We ran hybrid DFT (HSE06) on Sn8Bi2AsP3 in Pm, monoclinic (remark: doubtful: it includes the strain energy of another functional's geometry) and found that its excess enthalpy over a mechanical mixture of R-3m Sn4BiP2 and R-3m Sn4BiAs2 is -0.426 meV/atom.